First-principles data

Compound & Space group & Case & Functional & Remark & Result \\
\hline
InAlP$_2$ in the P-4m2 structure with 6.25% substitution of Al by Be (6.8×10²⁰ cm⁻³) & - & periodically doped ordered alloy, neutral impurities, r2SCAN cell parameters from before doping, excluding SOC & TASK on r2SCAN geometries & the same calculation in HSE06 missed its lab check & optical effective mass along c of the undoped host in the rigid-band approximation at the same hole concentration 0.723 m_e; optical mass for E ⊥ c in the rigid-band model of the undoped crystal at matched hole density 0.613 m_e \\
aqueous cleavage of the Si-N bond of SiCl(OH)2-NHSiH3 (a cluster model of nitride with leftover Cl) by H3PO4 with H3O⁺ & - & associative reaction path, 1 M etchant as a preformed complex, 3 added explicit waters & PBE0-D3(BJ)/SMD//B3LYP-D4 & this method missed its lab check & ΔG$_{RC}$ relative to isolated reactants (T = 25 °C) 19.1 kJ/mol; free energy of the Si–O bond-forming transition state TS1 relative to the isolated reactants at 25 °C 36.0 kJ/mol; free energy of the adduct intermediate relative to the isolated reactants at 25 °C 2.5 kJ/mol; relative free energy of TS2 at 25 °C (Si-N cleavage, separated reactants taken as zero) 28.4 kJ/mol; ΔG(separated reactants → product complex) at 25 °C -38.0 kJ/mol \\
AlN (aluminum nitride) & - & Al-site Ga next to Al-site Ca, charge 0, spin 1/2, about C1 symmetry, nucleus: N with 3 Al at 1.88 to 1.90 Å and 1 Ga at 1.91 Å, 2.85 Å from the atom with the most spin & hybrid DFT (HSE06) & - & p-projected spin magnetization within the atom's PAW sphere 0.047 electrons \\
SiO$_2$ on a 4H-SiC(1-100) substrate & - & Si atom (bonded to 4 O at 1.59 to 1.77 Å; 3.9 Å from the defect's centre; 3.0 Å into the amorphous SiO2 from the interface) at an O vacancy (charge +2; 4.6 Å into the amorphous SiO2 from the interface) in a stack & PBEsol ΔSCF on HSE06 geometries & atoms' shifts narrowly missed their lab check; one small model of the interface; atoms move off their sites; the frozen core made Si's shifts 12% too large in test molecules; includes this model's interface dipole; not converged with the cell's size & ΔBE(Si 2p) vs. the interior average of defect-free 4H-SiC 3.55 eV; initial-state part of ΔE$_B$(Si 2p) w.r.t. the mean E$_B$ of interior sites in 4H-SiC with the defect absent 2.30 eV \\
Ru$_{30}$W$_{45}$C$_{25}$ in amorphous form & - & liquid-quenched, without atomic vibrations & PBEsol + Kubo-Greenwood & the same calculation in r2SCAN missed its lab check on glasses; a learned potential made the glass & residual (temperature-independent) part of the resistivity 151 μΩ-cm \\
ferroelectric o-phase (Pca21) ZrO$_2$ (001) layer between two grounded Mo (110) contacts & - & 8 cation planes thick, bcc Mo strained to fit the film, abrupt single-domain model, polarization counted from cubic fluorite, with 1/2 O added for each outermost cation at its top interface, polarized away from the top interface, planes counted from the interface that the polarization points away from & r2SCAN+rVV10 & not checked against measurements & DOS(E$_F$) of cation plane 1 0.052 per eV per cation; DOS(E$_F$) of cation plane 2 0.0033 per eV per cation; DOS(E$_F$) of cation plane 3 0.00020 per eV per cation; DOS(E$_F$) of cation plane 4 2e-05 per eV per cation; DOS(E$_F$) of cation plane 5 5e-05 per eV per cation; DOS(E$_F$) of cation plane 6 0.00067 per eV per cation \\
amorphous In-Ga-Zn-O (In:Ga:Zn = 4:1:1) & - & In atom (bonded to 6 O; 3.24 Å from the defect) at interstitial H (charge +1; as a hydroxyl; nearest metals Ga at 2.7 Å, In at 2.7 Å, In at 2.8 Å, In at 2.9 Å and In at 3.0 Å) & DFT (r2SCAN) & such values missed their lab check, which had only other elements; a learned potential made the glass; includes a lasting rearrangement of the glass; the sign means little, as η is near 1 & ¹¹⁵In NMR quadrupolar coupling parameter C_Q -214 MHz; quadrupolar asymmetry parameter η$_Q$ 0.96 \\
CdTe (cadmium telluride) & - & Te-site I, charge +1, atom: Cd with 3 Te at 2.79 to 2.80 Å and 1 I at 3.11 Å, 3.1 Å from the defect & PBEsol ΔSCF on r2SCAN geometries & such values missed their lab check, which had only other elements & Cd 3d core-level shift relative to the perfect crystal 0.48 eV \\
the gas-phase dissociation Mo(MeCp)(NO) → Mo(MeCp) + NO & - & - & CCSD(T)//ωB97X-D3(BJ) & not checked against measurements; a large triples correction; a ground state's spin is unsure; spin-contaminated & bond dissociation energy (BDE) at 0 K 3.65 eV \\
SiH$_3$Cl* ⟶ SiH$_3$* + Cl* on a 10.1 nm⁻² F-precovered, Si-terminated RhSi(011) surface (MnP type, b < a < c) & - & supercell area of 1.58 nm² & r2SCAN+rVV10//rev-vdW-DF2 & the same calculation in rev-vdW-DF2 missed its lab check on clean surfaces' barriers; the layer has a lower arrangement that the search missed; the barrier may be too high, as the path starts above the reactants' lowest state; the surface itself rearranges; counts from the reactant's rearranged layer; the top may be too high, as its layer is in a higher form than the reactant's; may include a further rebuilding of the surface; a lower path, on which other bonds change too, may exist; DFT didn't follow the whole path; it binds differently on the clean surface; the clean surface's value is doubtful & E$_{TS}$(covered) − E$_{TS}$(clean), both relative to the gas phase 3.50 eV \\
a-GaZnO (Ga:Zn = 1:5) & - & O atom (bonded to 1 Ga and 2 Zn; 2.94 Å from the defect) at an O vacancy holding two H (charge 0; as two H on metals; the missing O was bonded to 1 Ga and 3 Zn; nearest metals Ga at 1.8 Å, Zn at 2.0 Å, Zn at 2.7 Å, Zn at 2.8 Å and Zn at 3.1 Å) & HSE06 on r2SCAN geometries & such values missed their lab check; a learned potential made the glass & oxygen-17 quadrupolar coupling C_Q 5.64 MHz \\
tetragonal IrO$_2$ (iridium oxide) & #136 & decohesion between adjacent (100) planes, rutile structure, cleaved between atomic layers 0.53 Å apart, both surfaces O-terminated & DFT (r2SCAN) & r2SCAN probably overstates the clean faces' magnetism & decohesion energy without relaxation at a separation of 0.15 Å beyond the equilibrium interplanar spacing 0.210 J/m^2; decohesion energy without relaxation at a separation of 0.3 Å beyond the equilibrium interplanar spacing 0.704 J/m^2; decohesion energy without relaxation at a separation of 0.45 Å beyond the equilibrium interplanar spacing 1.323 J/m^2; decohesion energy without relaxation at a separation of 0.6 Å beyond the equilibrium interplanar spacing 1.964 J/m^2; decohesion energy without relaxation at a separation of 0.8 Å beyond the equilibrium interplanar spacing 2.745 J/m^2; decohesion energy without relaxation at a separation of 1.05 Å beyond the equilibrium interplanar spacing 3.523 J/m^2 \\
interstitial O in amorphous In-Zn oxide (In:Zn = 5:1) & - & at a site where it rests at charge 0 as a peroxide ion, with O bonded to In at 2.13 Å, In at 2.21 Å, and O bonded to In at 2.14 Å, In at 2.33 Å, In at 2.63 Å & HISS & a learned potential made the glass; not checked against measurements, and a related check on crystals missed; a single hole may be bound too weakly; one site in one model; includes a lasting rearrangement of the glass & (0/1-) defect level below the bottom of the conduction band 0.32 eV \\
amorphous In-Ga-Zn-O (In:Ga:Zn = 3:2:1) & - & Ga atom (with a share of the trapped electrons; neighbours O at 1.85, 1.94, 2.00 and 2.08 Å; nearest metal In at 2.89 Å; 1.77 Å from the defect) at an O vacancy (charge 0; the missing O was bonded to 2 In, 1 Ga and 1 Zn; nearest metals In at 1.7 Å, Ga at 1.8 Å, Zn at 2.2 Å, In at 2.4 Å and In at 3.4 Å) & DFT (r2SCAN) & a learned potential made the glass & sphere-projected s population difference for the same atom (defective minus defect-free) 0.06 \\
gas-phase dissociation SbMe2(NiPr2) → SbMe(NiPr2) + CH3 & - & - & ωB97M-V//ωB97X-D3(BJ) & not checked against measurements & bond dissociation energy (BDE) at 0 K 2.48 eV \\
cubic Ni$_3$Si (nickel silicide) & #221 & vacancy-mediated migration of Cu, Ni sublattice, paired with V_Ni, rich limits at the elemental references or the onset of spontaneous vacancy formation, other compounds not considered & DFT (r2SCAN) & this method missed its lab check; an upper bound; diffusion in real samples may be far faster & activation energy of diffusion with equilibrium vacancies, Ni-rich 2.63 eV; activation energy of diffusion with equilibrium vacancies, Si-rich 2.05 eV \\